Formula	Case	Theory	Remark	CBM weight on layer 5 from the bottom [%]	CBM weight on layer 6 from the bottom [%]
6-layer WS2 stack with stacking sequence AbA CaC BcB CaC AbA BcB from bottom to top	registry given bottom first, anions in caps	rev-vdW-DF2 with spin-orbit coupling	not checked against measurements	7	1
a 6-layer stack of WSe2 in AbA CaC AbA BcB AbA BcB stacking	sites lettered from the bottom, anions in capitals	r2SCAN+rVV10	not checked against measurements	10	2